Simulation summary

crystal & case & method & remark & result \\
\hline
bare (0001)-oriented cobalt surface & surface Co atom (bonded to 9 Co, and to 2 Si of the adsorbate; 0.1 Å above the adsorbate-free surface's top heavy atom) beside reacted Si2Cl6 (split into Cl3Si2 (on Co) and 3 × Cl (on Co)), coverage = 1.19/nm2 & RPBE ΔSCF on r2SCAN+rVV10 geometries & its lab check passed, but had no case like this; other products may be lower; about the mean of a spin-split line & core-level Co 2p3/2 binding-energy shift (relative to the substrate's own line) 0.03 eV \\
CoSi2(111) without adsorbates, its outer trilayer consisting of one Co plane between two Si planes & surface Co atom (bonded to H and 7 Si; 0.5 Å below the adsorbate-free surface's top heavy atom; one of 2 alike) beside reacted trisilylamine (split into H7NSi3 (on Co and Si), H (on Co) and H (on Co and Si)), coverage = 0.91/nm2 & r2SCAN ΔSCF on r2SCAN+rVV10 geometries & its lab check passed, but had no case like this; other products may be lower & core-level Co 2p3/2 binding-energy shift (relative to the substrate's own line) -0.01 eV; initial-state part of the Co 2p3/2 shift (relative to the substrate's own line) 0.12 eV; final-state (screening) part of the Co 2p3/2 shift (relative to the substrate's own line) -0.13 eV \\